First-principles data

Calculations on C11H7BF9N3 in P2_1 with r²SCAN+rVV10 shifted to the HSE06 gap yield a refractive index at 589 nm (at 21° from a) of 1.50, a refractive index at 589 nm (along b) of 1.63 and a refractive index at 589 nm (at 32° from c) of 1.76.

Calculations on NiInSn3 in C2/m with DFT-r2SCAN yield an interband ε2 (3 eV) of 16 and an interband ε2 (5 eV) of 4.4.

Calculations on Rb3Mn4F12 in Im-3m with DFT-HSE06 yield a calculated band gap of 0.00 eV.

Calculations on Ba2Mn2As2O in C2/m with DFT-r2SCAN yield a Curie Weiss temperature of -1640 K.

Calculations on NaBa4Am3O12 in Im-3m with DFT-r2SCAN yield a volume of 16.2 Å³ per atom.

Calculations on Cu4Au3Ge in P4/mmm with DFT-r2SCAN yield an absorption of a small sphere in water (400 to 700 nm) of 21 μm²/μm³ and an absorption of a small sphere in water (700 to 1350 nm) of 2.0 μm²/μm³.

With DFT-r2SCAN, we obtain for Sc2Pt3Si5 in Ibam an interband ε2 (0.5 eV) of 47, an interband ε2 (0.75 eV) of 27, an interband ε2 (1 eV) of 28, an interband ε2 (1.25 eV) of 29, an interband ε2 (1.5 eV) of 24 and an interband ε2 (2 eV) of 21.

With r²SCAN+rVV10, we obtain for La3SnN in P63/mmc an interband ε2 (3 eV) of 9.6 and an interband ε2 (5 eV) of 11.

Calculations on spinel MgSc2Te4 with r²SCAN+rVV10 yield a bulk over shear modulus of 3.01, a longitudinal sound speed of 3.86 km/s, a transverse sound speed of 1.86 km/s, a mean sound speed of 2.09 km/s, a Debye temperature of 197 K and a minimum lattice thermal conductivity of 0.42 W/(m K).

With DFT-r2SCAN, we obtain for Zr6RhPd in R-3 a reflectance (450 nm) of 59 %, a reflectance (550 nm) of 66 %, a reflectance (633 nm) of 65 % and a reflectance (650 nm) of 65 %.

With r²SCAN+rVV10, we obtain for CsLaSe4 in P4/nbm an electron density of states mass of 2.0 m_e, an effective density of conduction states at 300 K of 7.1e+19 per cm³, a distance to the next conduction band of 0.20 eV, a hole mass of 0.62 m_e, a hole density of states mass of 1.3 m_e and an effective density of valence states at 300 K of 3.9e+19 per cm³.

With DFT-r2SCAN, we obtain for Zr6Co23 in Fm-3m an interband ε2 (0.5 eV) of 108, an interband ε2 (0.75 eV) of 62, an interband ε2 (1 eV) of 64, an interband ε2 (1.25 eV) of 51, an interband ε2 (1.5 eV) of 34 and an interband ε2 (2 eV) of 26.